{"compound": "α-cristobalite SiO2(101) with 2.4 OSiMe3 and 2.4 OH per nm²", "system": "Cl atom (bonded to Ga; one of 3 alike) of intact adsorbed GaCl3, coverage 0.61 per nm²", "method": "r2SCAN+rVV10", "remark": "one of several forms of this termination", "internuclear distance of the chlorine-gallium bond [Å]": 2.14, "height along the surface normal, measured from the adsorbate-free slab's topmost heavy atom [Å]": -0.5}